Simulation summary

Compound	Space group	Case	Method	Remark	Result
SbI2Cl7	#2	-	Slack's formula on optB86b-vdW's elastic constants	-	lattice thermal conductivity at 300 K by Slack's formula 0.1 W/(m K)
RbCdInBi2	#67	-	r2SCAN meta-GGA	-	net moment 0.00 μB/atom
clinopyroxene NaTiSi2O6	-	-	r2SCAN meta-GGA	-	computed band gap 0.58 eV
MgBe3O4	#33	-	HSE06 hybrid DFT	-	energy of formation -2.79 eV/atom
TiCuSi	#62	(112)-oriented surface	r2SCAN meta-GGA	-	work function 4.51 eV
Ca5Fe6O14	#8	-	r2SCAN meta-GGA	-	energy of formation -2.31 eV/atom
MnGeTeO6	#14	-	r2SCAN+U+rVV10	-	largest atomic moment 4.08 μB; magnetisation 0.00 T; size of the spin polarisation at Fermi level 0.00 %; lead of parallel spins over the best other order -15 meV per magnetic atom
ZnSi2O5	#67	-	r2SCAN+rVV10	-	energy of formation -2.67 eV/atom
V3Mn4Ga	#146	-	r2SCAN meta-GGA	-	energy of formation -0.17 eV/atom
Cu2SiO3(SeO3)	P21/c	-	HSE06+D3	-	largest atomic moment 0.76 μB; magnetisation 0.00 T; lead of parallel spins over the best other order -5 meV per magnetic atom
Mg3GeO5	R-3m	-	r2SCAN meta-GGA	-	density 4.11 g/cm³; energy above competing phases 9 meV/atom; cohesive energy 5.23 eV/atom
Heusler Ru2MnGa	#225	(110)-oriented surface	r2SCAN meta-GGA	-	surface energy 2.44 J/m2
AlClF4	#14	-	GW (G₀W₀@r2SCAN)	-	computed band gap 7.71 eV
CrFe2NiB4	#51	-	r2SCAN meta-GGA	the magnetic order is undecided	largest atomic moment 1.96 μB; magnetisation 0.81 T; size of the spin polarisation at Fermi level 16 %; lead of parallel spins over the best other order 1 meV per magnetic atom
TiRu3B2	#62	-	r2SCAN meta-GGA	-	density 9.18 g/cm³; energy above competing phases 48 meV/atom; cohesive energy 6.50 eV/atom; states at Fermi level 0.58 per eV per atom
Ga3O2N	Pmma	-	r2SCAN meta-GGA	-	computed band gap 1.90 eV